DFT results

CdScAsSe [R3m, No. 160] by PET-OMat-S (machine-learned potential) → elastic constant C44 8.27 GPa, Poisson's ratio (Hill average) 0.414, longitudinal speed of sound in a polycrystal 3.764 km/s, transverse speed of sound in a polycrystal 1.444 km/s, elastic Debye temperature 158.1 K
PtGaSi [F-43m, No. 216] by vdW-DF-cx → energy of formation -0.5 eV per atom
Li2CdI4 [P-42m, No. 111], under biaxial strain of +1.2% in the (001) plane by PBEsol (remark: without LO-TO splitting) → top optical phonon 311 cm⁻¹
AlSeAt [C2/m, No. 12] by HISS → calculated band gap 2.3 eV
Sr4Te2BrCl3 [Cm, No. 8] by PET-OMat-S+D3(BJ) (machine-learned potential) → bulk modulus 34 GPa
PdNiGeSi [Pmn21, No. 31] by HSE06 → calculated band gap 0.0 eV
SrAl2P2 [P63/mmc, No. 194] by PBEsol+D3 → volume 22 Å³ per atom
Pt5GaP [P4/mmm], on the lattice of Pt5SnP by HSE06 → calculated band gap 0.0 eV